First-principles data

glassy 34.2La$_2$O$_3$-65.8SiO$_2$ (mol%) / r2SCAN (remark: a learned potential made the glass) / formation energy: -3.369 eV/atom
glassy Ge$_{27}$Si$_{20}$Te$_{53}$ / r2SCAN+D3 (remark: a learned potential made the glass) / formation energy: 0.0602 eV/atom
glassy Ge$_{36}$As$_{19}$S$_{38.7}$Te$_{6.3}$ / r2SCAN+D3 (remark: a learned potential made the glass) / formation energy: -0.106 eV/atom
glassy Ge$_{31}$Ga$_{13}$Se$_{42.6}$Te$_{13.4}$ / r2SCAN+D3 (remark: a learned potential made the glass) / formation energy: -0.232 eV/atom
glassy 88.3SiO$_2$-11.7Sc$_2$O$_3$ (mol%) / r2SCAN (remark: a learned potential made the glass) / formation energy: -3.045 eV/atom
glassy 87SiO$_2$-13Ta$_2$O$_5$ (mol%) / r2SCAN (remark: a learned potential made the glass) / formation energy: -2.916 eV/atom
glassy 82.4SiO$_2$-9.4La$_2$O$_3$-8.2Al$_2$O$_3$ (mol%) / r2SCAN (remark: a learned potential made the glass) / formation energy: -3.071 eV/atom
glassy As$_{24}$Ge$_{11.5}$Sb$_{10}$Te$_{54.5}$ / r2SCAN+D3 (remark: a learned potential made the glass) / formation energy: 0.0653 eV/atom
amorphous Ge18Ga13Te55.2Se13.8 / r2SCAN+D3 (remark: a learned potential made the glass) / formation energy: -0.106 eV/atom
glassy Ge$_{12}$As$_{11}$Te$_{42.4}$S$_{34.6}$ / r2SCAN+D3 (remark: a learned potential made the glass) / formation energy: -0.0367 eV/atom
glassy 71SiO$_2$-29MgO (mol%) / r2SCAN (remark: a learned potential made the glass) / formation energy: -2.907 eV/atom
glassy As$_{41}$Sb$_{18}$Te$_{41}$ / r2SCAN+D3 (remark: a learned potential made the glass) / formation energy: 0.0757 eV/atom
amorphous Ge40Sb10Si7Se43 / r2SCAN+D3 (remark: a learned potential made the glass) / formation energy: -0.0988 eV/atom
glassy Si$_{12}$Sb$_{11}$Se$_{77}$ / r2SCAN+D3 (remark: a learned potential made the glass) / formation energy: -0.158 eV/atom
glassy Ge$_{32}$As$_{18}$Sb$_{10}$Te$_{40}$ / r2SCAN+D3 (remark: a learned potential made the glass) / formation energy: 0.0582 eV/atom
glassy Sb$_{24}$Te$_{53.2}$S$_{22.8}$ / r2SCAN+D3 (remark: a learned potential made the glass) / formation energy: -0.0278 eV/atom
glassy 57.5MgO-27.6SiO$_2$-7.5Al$_2$O$_3$-7.5Ta$_2$O$_5$ (mol%) / r2SCAN (remark: a learned potential made the glass) / formation energy: -2.957 eV/atom
glassy Ge$_{29}$As$_{27}$Se$_{44}$ / r2SCAN+D3 (remark: a learned potential made the glass) / formation energy: -0.0646 eV/atom
glassy 83SiO$_2$-17Sc$_2$O$_3$ (mol%) / r2SCAN (remark: a learned potential made the glass) / formation energy: -3.099 eV/atom
glassy Si$_{0.57}$Sc$_{0.29}$Al$_{0.14}$O$_{1.276}$N$_{0.339}$ / r2SCAN (remark: a learned potential made the glass) / formation energy: -2.724 eV/atom
glassy Ge$_{36}$Se$_{64}$ / r2SCAN+D3 (remark: a learned potential made the glass) / formation energy: -0.183 eV/atom
glassy 85.4SiO$_2$-8.1La$_2$O$_3$-6.5MgO (mol%) / r2SCAN (remark: a learned potential made the glass) / formation energy: -3.023 eV/atom
glassy 90SiO$_2$-10SrO (mol%) / r2SCAN (remark: a learned potential made the glass) / formation energy: -2.955 eV/atom
glassy 78SiO$_2$-22La$_2$O$_3$ (mol%) / r2SCAN (remark: a learned potential made the glass) / formation energy: -3.211 eV/atom